We ran B2GP-PLYP-D3(BJ)//ωB97X-D3(BJ) on the ionizing collision of an electron with a free TaI3 molecule producing TaI2 + I⁺ + 2e (remark: not checked against measurements; includes a large, rough spin-orbit shift; a ground state's spin is unsure) and found that its thermodynamic energy threshold E_thr at 0 K is 13.77 eV.
When N on O's site in amorphous In-Ga-Zn oxide (In:Ga:Zn = 3:1:1) (at an O site originally bonded to Ga at 1.86 Å, Zn at 2.06 Å, In at 2.34 Å, In at 2.48 Å) is calculated with DD-PBE0 (remark: a learned potential made the glass; not checked against measurements, and a related check on crystals missed; a single hole may be bound too weakly; one site in one model), the effective Hubbard correlation energy U of the defect is -0.50 eV.